First-principles data

Compound	Space group	Case	Functional	Remark	Quadrupole coupling eQVzz/h of ²³Na [MHz]	Net spin on the atom (in its Voronoi cell) [electrons]
wurtzite zinc monoxide	-	pair made of Na incorporated on the Zn sublattice and a missing O atom, charge 0, spin 1/2, about Cs symmetry, nucleus: Na with 3 O at 2.16 to 2.18 Å, part of the defect, 3.27 Å from the atom with the most spin	PBEsol on HSE06 geometries	this charge is never the stable one	5.28	0.072
MgO	Fm-3m	B on Mg's site next to Na on Mg's site, charge -1, spin 1/2, about Cs symmetry, nucleus: Na with 6 O at 2.17 to 2.23 Å and 1 B at 2.56 Å, part of the defect, 2.56 Å from the atom with the most spin	DD-PBE0 on HSE06 geometries	-	-1.10	0.004